Calculated properties

compound & symmetry & case & theory & remark & calculated band gap [eV] \\
\hline
tetragonal Li$_3$UO$_4$ & No. 139 & (100) face, 6.7 Å film & HSE06 hybrid DFT & doubtful: the result may owe much to the strain of another method's geometry & 1.16 \\